Relaxed structures from a DFT study of S on As's site at the As core of the 90° Shockley partial in AlAs (F-43m)

They can include metastable forms and reference structures, such as a clean host or a free molecule. Learned potentials proposed many of the starting structures, and made any amorphous part.

The defect in the dipole's cell (Al288As287S, charge -1), relaxed in r2SCAN:
576
Lattice="19.6482 -19.728 0.0167 22.0094 19.728 -0.0284 0 0 16.0645" pbc="T T T"
As 20.447 -16.855 0.036
Al 22.743 -16.026 0.03
As 15.686 -13.553 0.024
As 22.639 -13.564 0.018
Al 18.011 -12.732 0.022
Al 24.927 -12.705 0.006
As 10.987 -10.277 0.027
As 17.978 -10.268 0.015
As 24.895 -10.256 0.004
Al 13.319 -9.432 0.007
Al 20.3 -9.45 0.01
As 20.332 -6.988 0.008
As 27.217 -7.014 0.003
Al 22.65 -6.162 0.003
Al 29.521 -6.226 0.022
Al 8.607 -6.13 0.024
Al 15.71 -6.146 0.005
As 8.514 -3.673 0.027
As 15.844 -3.688 -0.001
Al 3.81 -2.874 0.028
Al 18.203 -2.865 0.001
As 38.27 -0.428 -0.003
Al 7.931 0.4 0.05
As 35.488 2.838 0.031
As 21.206 2.879 -0.01
Al 30.626 3.579 0.041
Al 37.806 3.713 0.013
Al 16.695 3.766 -0.003
As 30.655 6.077 0.014
As 16.757 6.211 0
As 23.646 6.164 -0.007
Al 19.055 7.012 -0.001
Al 25.982 6.969 -0.006
Al 32.986 6.955 0.004
As 26.004 9.437 -0.001
As 19.062 9.466 0.005
Al 14.453 10.232 0.009
Al 21.368 10.282 0
Al 28.334 10.259 0.003
As 14.419 12.677 0.04
As 21.316 12.742 0.004
As 28.299 12.73 -0.003
Al 16.709 13.503 -0.004
Al 23.628 13.558 0
As 23.506 16.018 0
Al 18.863 16.836 -0.005
As 3.455 -0.424 0.1
Al 1.125 0.415 0.064
Al 31.888 -3.014 0.167
Al 13.978 0.621 0.251
As 32.422 -0.614 0.611
Al 11.654 0.608 1.367
As 34.691 -0.6 1.787
As 12.256 -3.577 1.866
As 28.75 -0.478 1.887
As 10.976 2.935 1.924
As 16.984 -16.845 2.04
Al 19.295 -16.018 2.039
As 19.176 -13.56 2.028
As 26.069 -13.532 1.996
Al 14.475 -12.766 2.03
Al 21.486 -12.741 2.023
As 14.472 -10.281 2.022
As 21.447 -10.281 2.016
As 28.334 -10.287 1.996
Al 23.753 -9.454 2.014
Al 30.648 -9.534 2.002
Al 9.828 -9.407 2.037
Al 16.808 -9.449 2.024
As 30.635 -7.106 2.003
As 16.847 -6.979 2.026
As 23.776 -6.998 2.008
As 9.839 -6.912 2.029
Al 19.184 -6.16 2.017
Al 26.083 -6.19 2.004
Al 12.188 -6.062 1.96
As 5.028 -3.684 2.042
As 19.32 -3.698 2.019
As 26.174 -3.733 1.987
Al 35.115 -3.023 2.016
Al 21.658 -2.863 2
Al 28.477 -2.933 1.985
Al 14.699 -2.813 1.992
As 21.968 -0.411 2.002
Al 17.546 0.416 2.033
Al 24.302 0.43 1.962
Al 39.3 0.427 2.029
As 4.237 2.863 2.015
As 17.776 2.877 2.006
As 24.689 2.873 1.995
Al 34.188 3.573 2.021
Al 6.497 3.748 1.972
Al 20.083 3.708 2.009
Al 27.065 3.66 1.99
Al 13.241 3.801 1.969
As 27.146 6.133 2.005
As 34.147 6.076 2.009
As 13.298 6.238 1.996
As 20.184 6.171 2.009
Al 29.494 6.941 2.027
Al 8.717 7.002 1.959
Al 15.606 6.999 2.008
Al 22.5 6.992 2.008
As 15.605 9.445 2.019
As 29.518 9.432 2.014
As 22.523 9.456 2.011
Al 17.901 10.269 2.015
Al 24.846 10.273 2.012
As 17.848 12.724 2.022
As 24.808 12.741 2.011
Al 20.144 13.553 2.012
Al 27.131 13.578 2.011
As 20.011 16.011 2.011
Al 22.306 16.845 2.005
As 21.978 19.301 2.021
Al 32.922 -6.31 2.094
Al 7.353 -2.8 2.071
As 15.269 -0.416 2.066
Al 4.653 0.416 2.08
As 31.752 2.763 2.104
As 32.866 -3.884 2.196
As 7.031 -0.349 2.193
Al 31.001 0.395 2.325
As 11.798 -0.387 3.683
Al 11.199 -2.76 3.935
Al 27.675 0.384 3.881
As 20.452 -16.857 4.042
Al 22.75 -16.031 4.04
As 15.675 -13.57 4.034
As 22.632 -13.574 4.029
Al 24.929 -12.752 4.019
Al 18.002 -12.744 4.032
As 10.991 -10.277 4.039
As 17.975 -10.28 4.027
As 24.879 -10.301 4.017
Al 20.295 -9.459 4.023
Al 27.181 -9.508 4.006
Al 13.314 -9.402 4.022
As 27.169 -7.072 4.007
As 20.331 -6.998 4.019
As 13.334 -6.91 4
Al 29.482 -6.356 4.005
Al 22.644 -6.166 4.013
Al 15.692 -6.12 4.032
Al 8.682 -6.015 4.041
As 29.464 -3.945 3.975
As 15.799 -3.652 4.042
As 22.768 -3.708 4.007
As 8.712 -3.497 4.048
Al 3.784 -2.883 4.039
Al 25.082 -2.882 3.992
Al 18.183 -2.85 4.029
As 3.44 -0.43 4.036
As 25.366 -0.429 3.98
As 38.06 -0.42 3.974
Al 1.116 0.414 4.03
Al 14.094 0.4 4.042
Al 20.898 0.425 4.046
Al 35.65 0.399 3.98
As 28.212 2.811 4.022
As 14.329 2.874 3.967
As 21.217 2.878 4.019
As 35.447 2.853 4.015
As 7.572 3.006 4.005
Al 16.629 3.694 4.006
Al 23.554 3.704 4.015
Al 37.79 3.693 4.005
Al 9.872 3.778 3.956
As 9.863 6.222 3.961
As 16.724 6.155 4.015
As 23.659 6.169 4.016
Al 12.16 7.01 4.004
Al 19.028 6.983 4.016
Al 25.997 6.975 4.022
Al 32.991 6.956 4.021
As 12.149 9.443 4.007
As 19.046 9.444 4.022
As 26.03 9.454 4.019
Al 14.458 10.218 4.037
Al 21.353 10.27 4.018
Al 28.361 10.299 4.023
As 21.304 12.732 4.02
As 28.361 12.791 4.014
Al 16.695 13.528 4.037
Al 23.615 13.55 4.016
As 23.484 16.01 4.013
Al 18.84 16.858 4.011
As 36.229 -3.741 4.07
As 18.561 -0.406 4.09
Al 30.617 3.616 4.103
As 30.65 6.101 4.061
As 14.427 12.652 4.073
Al 31.674 -3.051 4.185
Al 8.053 0.607 4.282
As 31.124 -0.64 4.603
Al 10.374 0.603 5.394
As 28.859 -0.665 5.739
As 10.987 2.937 5.944
As 16.969 -16.848 6.039
Al 19.286 -16.028 6.043
As 19.17 -13.566 6.041
As 26.064 -13.535 6.041
Al 21.481 -12.75 6.037
Al 14.516 -12.72 6.043
As 21.438 -10.29 6.033
As 28.333 -10.293 6.013
As 14.493 -10.248 6.026
Al 23.742 -9.469 6.021
Al 30.644 -9.52 6.031
Al 9.831 -9.407 6.047
Al 16.826 -9.436 6.035
As 30.625 -7.091 6.031
As 16.865 -6.973 6.027
As 23.755 -7.016 6.022
As 9.839 -6.913 6.045
Al 19.199 -6.157 6.029
Al 26.062 -6.23 6.013
Al 12.186 -6.059 6.028
As 26.124 -3.781 6.007
As 5.005 -3.711 6.035
As 19.34 -3.699 6.026
As 12.247 -3.571 6.03
Al 28.435 -3.079 5.983
Al 21.681 -2.865 6.029
Al 7.318 -2.816 6.039
As 22.034 -0.418 6.036
Al 24.36 0.426 6.025
Al 39.267 0.42 5.985
As 4.223 2.867 6.037
As 17.749 2.873 6.022
As 24.703 2.874 6.029
Al 6.494 3.745 6.038
Al 13.272 3.735 5.986
Al 20.068 3.699 6.021
Al 27.079 3.653 6.045
Al 34.278 3.696 6.049
As 27.154 6.13 6.038
As 13.291 6.19 6.006
As 20.176 6.163 6.023
As 34.201 6.164 6.029
Al 8.717 6.993 5.979
Al 15.596 6.98 6.025
Al 22.494 6.986 6.022
As 15.605 9.427 6.041
As 22.519 9.45 6.024
As 29.518 9.442 6.039
Al 17.898 10.266 6.031
Al 24.842 10.264 6.025
As 17.85 12.723 6.04
As 24.799 12.728 6.02
Al 20.142 13.565 6.025
Al 27.12 13.559 6.017
As 20.007 16.027 6.022
Al 22.305 16.855 6.018
As 21.983 19.314 6.001
Al 32.912 -6.275 6.084
As 32.843 -3.838 6.15
Al 35.06 -2.9 6.069
Al 14.66 -2.789 6.068
As 6.755 -0.415 6.113
As 34.689 -0.445 6.062
Al 4.48 0.406 6.076
Al 17.373 0.426 6.083
As 31.948 2.836 6.094
Al 29.497 6.954 6.069
As 14.987 -0.341 6.192
Al 32.364 0.416 6.389
As 10.224 -0.407 7.692
Al 10.834 -2.788 7.945
As 22.63 -13.572 8.047
Al 24.918 -12.72 8.035
As 17.985 -10.26 8.047
As 24.878 -10.276 8.033
Al 27.186 -9.497 8.019
Al 13.329 -9.419 8.039
Al 20.306 -9.446 8.043
As 27.178 -7.058 8.024
As 20.339 -6.983 8.042
As 13.367 -6.946 8.015
Al 29.483 -6.308 8.029
Al 22.657 -6.159 8.035
Al 15.717 -6.139 8.037
As 29.503 -3.892 8.036
As 15.851 -3.683 8.032
As 22.803 -3.697 8.041
Al 18.212 -2.861 8.038
Al 25.132 -2.865 8.029
As 18.587 -0.419 8.033
As 25.584 -0.431 7.964
As 38.213 -0.411 8.024
Al 28.023 0.315 7.951
Al 20.912 0.426 8.028
Al 35.884 0.435 8.018
As 28.315 2.781 8.021
As 7.635 2.876 8.02
As 21.209 2.879 8.03
As 35.504 2.886 8.045
As 14.408 3.022 8.019
Al 23.548 3.703 8.032
Al 37.822 3.724 8.029
Al 9.888 3.768 7.958
Al 16.692 3.767 8.032
As 9.857 6.213 7.986
As 16.756 6.21 8.036
As 23.648 6.165 8.033
Al 12.159 6.999 8.016
Al 19.053 7.014 8.031
Al 25.987 6.964 8.042
Al 33.007 6.977 8.044
As 12.145 9.444 8.03
As 26.007 9.434 8.036
As 19.063 9.468 8.035
Al 14.453 10.229 8.046
Al 21.367 10.288 8.031
Al 28.335 10.262 8.047
As 21.316 12.747 8.029
As 28.3 12.732 8.033
Al 16.692 13.544 8.043
Al 23.627 13.564 8.028
As 23.504 16.023 8.021
Al 18.842 16.856 8.033
As 20.437 -16.858 8.056
Al 22.735 -16.033 8.056
As 15.7 -13.539 8.052
Al 18.021 -12.724 8.052
As 10.995 -10.26 8.059
Al 8.609 -6.13 8.057
As 8.515 -3.673 8.059
As 36.213 -3.726 8.072
Al 3.809 -2.871 8.053
As 3.443 -0.422 8.115
Al 1.106 0.413 8.059
Al 7.932 0.4 8.081
Al 30.725 3.573 8.11
As 30.684 6.076 8.069
As 14.417 12.673 8.068
Al 31.739 -2.976 8.153
Al 13.973 0.623 8.286
As 31.386 -0.582 8.393
Al 11.65 0.609 9.401
As 12.256 -3.575 9.898
As 26.071 -13.525 10.029
As 28.338 -10.272 10.029
Al 23.754 -9.459 10.047
As 23.771 -7.005 10.045
Al 26.076 -6.216 10.029
Al 12.189 -6.06 9.993
Al 28.469 -2.983 10.023
Al 21.679 -2.85 10.041
Al 14.698 -2.812 10.022
As 28.931 -0.602 10.013
As 22.047 -0.405 10.03
Al 24.419 0.412 9.984
Al 39.339 0.44 10.027
As 4.233 2.868 10.044
As 10.974 2.938 9.959
As 17.774 2.878 10.039
As 24.726 2.865 10.024
Al 27.115 3.628 10.033
Al 20.079 3.712 10.04
Al 6.495 3.753 10.005
Al 13.239 3.803 10.006
As 27.167 6.112 10.037
As 13.299 6.24 10.037
As 20.182 6.173 10.039
As 34.214 6.169 10.048
Al 8.72 7.013 9.995
Al 15.606 7.002 10.043
Al 22.497 6.997 10.039
As 22.523 9.461 10.04
Al 17.903 10.273 10.042
Al 24.845 10.28 10.041
As 17.854 12.728 10.042
As 24.808 12.747 10.039
Al 20.148 13.561 10.038
Al 27.131 13.584 10.043
As 20.022 16.018 10.03
Al 22.315 16.849 10.028
As 22.005 19.306 10.032
As 16.987 -16.834 10.067
Al 19.297 -16.015 10.067
As 19.183 -13.555 10.06
Al 14.527 -12.712 10.066
Al 21.491 -12.739 10.055
As 21.45 -10.28 10.051
As 14.498 -10.239 10.055
Al 30.644 -9.495 10.056
Al 9.831 -9.405 10.073
Al 16.83 -9.424 10.057
As 16.863 -6.958 10.059
As 30.628 -7.043 10.058
As 9.84 -6.91 10.063
Al 32.931 -6.261 10.096
Al 19.199 -6.146 10.052
As 26.179 -3.767 10.06
As 5.026 -3.678 10.069
As 19.337 -3.685 10.055
Al 35.077 -2.891 10.09
Al 7.352 -2.797 10.101
As 15.267 -0.416 10.098
As 34.852 -0.433 10.052
Al 4.646 0.42 10.1
Al 17.542 0.417 10.065
As 31.997 2.791 10.118
Al 34.306 3.7 10.068
Al 29.514 6.928 10.075
As 15.608 9.447 10.053
As 29.525 9.424 10.053
As 32.832 -3.828 10.151
As 7.026 -0.347 10.221
Al 32.515 0.352 10.273
As 11.793 -0.387 11.715
Al 27.209 -9.47 12.042
As 27.202 -7.01 12.049
As 13.336 -6.904 12.034
As 22.79 -3.698 12.047
Al 11.197 -2.76 11.967
As 25.497 -0.427 12.007
Al 35.959 0.446 12.024
As 28.287 2.793 12.046
As 14.329 2.871 11.998
As 21.22 2.88 12.041
As 7.57 3.012 12.038
Al 16.627 3.695 12.037
Al 23.56 3.702 12.029
Al 9.871 3.785 11.989
As 9.864 6.233 11.996
As 16.725 6.156 12.047
As 23.66 6.169 12.039
Al 12.159 7.024 12.039
Al 19.029 6.983 12.045
Al 25.998 6.979 12.035
As 19.05 9.442 12.046
As 12.153 9.464 12.045
As 26.029 9.458 12.042
Al 21.355 10.273 12.047
As 21.308 12.733 12.045
As 28.36 12.795 12.045
Al 23.617 13.555 12.045
As 23.49 16.014 12.04
Al 18.877 16.859 12.043
As 20.452 -16.848 12.076
Al 22.753 -16.022 12.073
As 22.644 -13.561 12.063
As 15.707 -13.54 12.072
Al 18.026 -12.725 12.069
Al 24.941 -12.732 12.053
As 10.996 -10.272 12.076
As 17.99 -10.263 12.062
As 24.903 -10.273 12.052
Al 13.319 -9.395 12.057
Al 20.309 -9.447 12.059
As 20.344 -6.986 12.055
Al 29.502 -6.26 12.06
Al 22.658 -6.156 12.052
Al 15.695 -6.115 12.065
Al 8.681 -6.013 12.074
S 29.514 -3.854 12.06
As 36.258 -3.737 12.064
As 15.799 -3.649 12.072
As 8.709 -3.495 12.08
Al 3.787 -2.879 12.069
Al 25.106 -2.862 12.05
Al 18.182 -2.845 12.056
As 3.45 -0.424 12.064
As 18.572 -0.403 12.11
As 38.276 -0.407 12.052
Al 27.884 0.338 12.053
Al 1.13 0.423 12.055
Al 14.089 0.397 12.073
Al 20.914 0.427 12.051
As 35.517 2.888 12.073
Al 30.72 3.522 12.113
Al 37.831 3.726 12.056
As 30.688 6.042 12.081
Al 33.005 6.962 12.058
Al 14.462 10.241 12.061
Al 28.362 10.302 12.05
As 14.432 12.683 12.08
Al 16.712 13.537 12.054
Al 31.751 -2.965 12.151
As 31.509 -0.571 12.299
Al 8.045 0.611 12.314
Al 10.369 0.603 13.425
As 26.201 -3.758 14.036
As 29.008 -0.554 13.99
As 22.03 -0.416 14.043
As 34.893 -0.449 14.004
Al 24.359 0.426 14.008
As 10.986 2.937 13.974
As 24.706 2.876 14.036
Al 13.273 3.732 14.015
Al 20.069 3.699 14.044
Al 27.08 3.672 14.022
As 27.15 6.144 14.046
As 13.295 6.186 14.031
Al 8.722 7.01 14.014
Al 22.494 6.986 14.046
Al 27.118 13.562 14.048
As 16.987 -16.84 14.097
Al 19.299 -16.018 14.09
As 19.183 -13.557 14.08
As 26.07 -13.523 14.075
Al 14.515 -12.725 14.075
Al 21.493 -12.74 14.074
As 14.491 -10.252 14.061
As 21.452 -10.279 14.068
As 28.341 -10.269 14.05
Al 23.757 -9.453 14.058
Al 30.643 -9.477 14.057
Al 9.829 -9.408 14.079
Al 16.825 -9.437 14.067
As 16.863 -6.974 14.059
As 23.776 -6.999 14.06
As 30.636 -7.023 14.067
As 9.838 -6.913 14.078
Al 32.944 -6.257 14.108
Al 19.197 -6.157 14.06
Al 26.083 -6.202 14.067
Al 12.184 -6.06 14.062
As 32.861 -3.822 14.138
As 5.002 -3.709 14.069
As 19.332 -3.699 14.053
As 12.244 -3.571 14.062
Al 21.668 -2.861 14.05
Al 28.473 -2.898 14.058
Al 35.11 -2.908 14.057
Al 7.316 -2.814 14.072
Al 14.658 -2.789 14.099
As 6.752 -0.413 14.147
Al 4.477 0.41 14.113
Al 17.374 0.426 14.103
Al 39.379 0.436 14.059
As 4.223 2.873 14.072
As 17.75 2.873 14.05
Al 34.288 3.672 14.089
Al 6.495 3.753 14.072
As 34.201 6.146 14.067
As 20.176 6.164 14.052
Al 29.502 6.941 14.061
Al 15.596 6.986 14.054
As 15.605 9.436 14.066
As 29.52 9.433 14.058
As 22.518 9.45 14.053
Al 17.905 10.257 14.055
Al 24.84 10.266 14.051
As 17.863 12.709 14.054
As 24.797 12.731 14.051
Al 20.153 13.555 14.057
As 20.031 16.015 14.052
Al 22.325 16.851 14.055
As 22.06 19.315 14.059
As 14.989 -0.343 14.219
As 31.964 2.762 14.163
Al 32.568 0.342 14.298
As 10.223 -0.406 15.724
Al 27.783 0.366 15.898
As 13.361 -6.956 16.048
As 29.583 -3.778 16.049
Al 25.106 -2.866 16.039
Al 10.833 -2.788 15.977
As 25.426 -0.421 16.021
Al 20.897 0.428 16.038
Al 35.957 0.399 15.998
As 28.222 2.813 16.03
As 14.411 3.019 16.049
Al 23.545 3.702 16.045
Al 9.889 3.767 15.988
As 9.859 6.212 16.015
Al 12.162 6.994 16.035
As 12.149 9.438 16.036
Al 27.204 -9.464 16.061
As 36.246 -3.78 16.055
As 22.784 -3.703 16.056
As 18.577 -0.422 16.055
As 7.635 2.876 16.051
